Calculated properties

Task: estimate the r2SCAN ΔSCF on r2SCAN+rVV10 geometries result for an Al atom (in C2H6Al; bonded to 2 C, and to 3 O of the surface) of the adsorbed product of the step O-H* + AlMe3 → O-AlMe2* + CH4 on (010) β-Ga$_2$O$_3$ hydroxylated to 5.8 bridging and 5.8 terminal OH/nm² (coverage 0.73 × 10¹⁴ cm⁻²) (remark: its lab check passed, but had no case like this; its calibration, in a metal, may not carry over; the product may have lower forms).
Answer: E$_B$(Al 2p3/2) (adsorbate-free surface E$_{vac}$ = 0, calibrated to one experimental line) 77.68 eV

Task: estimate the PW6B95-D3(BJ)//ωB97X-D3(BJ) result for the gas-phase ligand exchange VOCl3 + SiH2I2 → VOCl2I + SiH2ClI (remark: not checked against measurements).
Answer: activation enthalpy ΔH‡ at 298 K for the singlet pathway from isolated reactants 82.5 kJ/mol

Q: What does r2SCAN+rVV10 give for the reaction (O)2BCl* + H2O → (O)2B(OH)* + HCl (co-reactant's ligand exchange; following O-H* + BCl3 → O-BCl2* + HCl and then O-H* + O-BCl2* → (O)2BCl* + HCl; the grafted B is bonded to two O of the surface) on amorphous SiO2 with 4.1 OH per nm² (1.45 nm² cell) (remark: one patch of a glass that a learned potential made)?
A: The TS bond length of the new B-O bond is 1.43 Å, the TS bond length of the new H-O bond is 1.10 Å, the TS bond length of the new H-Cl bond is 1.84 Å, the interatomic O-H distance at the TS for the shorter of two bonds that break is 1.06 Å, the transition-state O-H bond length, longer of the two bonds broken is 1.35 Å and the TS bond length of the scissile B-Cl bond is 2.53 Å.

Task: estimate the hybrid DFT (HSE06) result for a complex of a Sc-on-Zr substitution and an interstitial H atom in baddeleyite (O$_2$Zr) (charge +1, spin 1/2, about C1 symmetry, nucleus: Sc with 7 O at 2.11 to 2.27 Å and 1 H at 2.28 Å, part of the defect, 2.27 Å from the atom with the most spin) (remark: not checked against measurements; a lower, rearranged state exists).
Answer: nuclear quadrupole coupling constant of ⁴⁵Sc 9.80 MHz and η 0.63

Q: What does rev-vdW-DF2 give for CH$_3$ on Al-terminated Al$_3$Ta(110) with 8.6 preadsorbed CH$_3$O per nm² (1.4 nm² surface supercell) (remark: this method missed its lab check on clean surfaces; the surface itself rearranges; the layer rearranges into a higher form than its reference, and a lower one may exist; the layer has a lower arrangement that the search missed)?
A: The adsorption energy (negative values indicate binding) is -1.73 eV and the change in adsorbate binding energy from the clean surface (positive = weakened, negative = strengthened) is 0.40 eV.

Task: estimate the hybrid DFT (HSE06) result for a Re-on-Ti substitution in rutile (O$_2$Ti) (charge 0, spin 3/2, about D2h symmetry).
Answer: total spin-up minus spin-down population of the O atoms 0.57 electrons, total spin-up minus spin-down population of the Re atoms 2.15 electrons and total spin-up minus spin-down population of the Ti atoms 0.29 electrons

Task: estimate the DFT (r2SCAN) result for the 108 O atoms in amorphous ternary oxide containing indium and gallium in a mole ratio of 1 to 5 (sample 5, generated by quenching, no defect introduced) (remark: such values missed their lab check; a learned potential made the glass).
Answer: mean abs(C_Q) of O-17 over all sites 4.86 MHz, average absolute nuclear quadrupole coupling constant (C_Q) of ¹⁷O for the 3 sites with 2-fold metal coordination 5.13 MHz, average absolute nuclear quadrupole coupling constant (C_Q) of ¹⁷O for the 92 sites with 3-fold metal coordination 5.13 MHz and average absolute nuclear quadrupole coupling constant (C_Q) of ¹⁷O for the 13 sites with 4-fold metal coordination 2.94 MHz

Task: estimate the PBEsol ΔSCF on HSE06 geometries result for an O atom (bonded to 1 H at 0.98 Å, 1 Ga at 1.97 Å, 1 Zn at 2.02 Å and 1 In at 2.42 Å; bonded to the added H; 1.6 Å into the amorphous In3GaZn2O8 from the interface) at an In vacancy with added H (charge +1; spin moment 1 μB; 1.6 Å into the amorphous In3GaZn2O8 from the interface) in a stack of a-Al$_2$O$_3$/a-In$_3$GaZn$_2$O$_8$ stack (remark: atoms' shifts narrowly missed their lab check; one small model of the interface; the mean of any spin-split line; the passivant doesn't stay bonded at the defect).
Answer: O 1s chemical shift relative to the same atom in the absence of the defect 2.08 eV

Q: What does r2SCAN on r2SCAN+rVV10 geometries give for a surface Zn atom (bonded to 3 O, and to S of the adsorbate; 1.3 Å below the adsorbate-free surface's top heavy atom) beside intact adsorbed EtSH on hydroxylated (0001) surface of wurtzite ZnO with 5.6 bridging OH groups per nm² (coverage 0.92 × 10¹⁴ cm⁻²) (remark: the slab has an unscreened polarization field; at best metastable, as a reacted form is lower; a bond of the surface opens)?
A: The Q$_{Bader}$ of Zn (ground state) is 1.23 e and the Zn Bader charge (core-hole state, incl. hole charge) is 1.79 e.

Task: estimate the DD-r2SCAN result for S on P's site next to interstitial H in zinc-blende GaP (space group F-43m) (in its lowest form at each charge) (remark: not checked against measurements).
Answer: relaxation volume ΔV$_{rel}$ of the 0 charge state 6.2 Å3, dE_f/dε for biaxial strain in the (001) plane, tension positive, q = 0 -40 meV/%, strain derivative of the defect formation energy for uniaxial stress along [110] (tensile strain positive), charge state 0, minimum over defect orientations -28 meV/% and strain derivative of the defect formation energy for uniaxial stress along [110] (tensile strain positive), charge state 0, maximum over defect orientations -11 meV/%

Q: What does DFT (r2SCAN) give for Cu on Zn's site in ZnTe (space group F-43m) (in its lowest form at each charge) (remark: not checked against measurements)?
A: The isotropic elastic dipole in charge state -1 with the Fermi level at the VBM (positive for lattice expansion) is -2.8 eV.

Q: What does r2SCAN+rVV10 give for initially clean Au(100) after adsorption of 23.8 F atoms per nm² (surface unit cell of 1.34 nm²) (remark: a rebuilt layer, which a real surface needn't reach; from a provisional projection)?
A: The ⟨ICOHP⟩ of F–Au bonds for an added F atom bound to 2 Au with at least one of them over 0.6 Å higher than itself is -1.92 eV and the avg. F-Au ICOBI bond order (added F bonded to 2 Au, ≥1 of them over 0.6 Å above it) is 0.24.